{"formula": "Pd diffusion along the Σ7 (21-30)[0001] symmetric tilt grain boundary in hcp Ru", "xc": "PBEsol", "remark": "the same calculation in r2SCAN missed its lab check; may depend on the cell's width", "activation energy in the easiest direction minus the bulk's [eV]": -2.09, "activation energy in the easiest direction minus the bulk's, plus the segregation energy [eV]": -2.85}
{"formula": "O diffusion along the Σ11 (113)[1-10] symmetric tilt grain boundary in bcc Mo", "xc": "r2SCAN", "remark": "this method missed its lab check; the path in the bulk is nearly flat, and its top is unsure", "activation energy in the easiest direction minus the bulk's [eV]": 0.64, "activation energy in the easiest direction minus the bulk's, plus the segregation energy [eV]": -1.85}